{"compound": "MgZnW2N4", "space_group": "Imm2", "method": "HSE06", "remark": "doubtful: it includes the strain energy of another functional's geometry", "mixing enthalpy with respect to P63/mmc MgWN2 and P63/mmc ZnWN2 [meV per atom]": -2.441}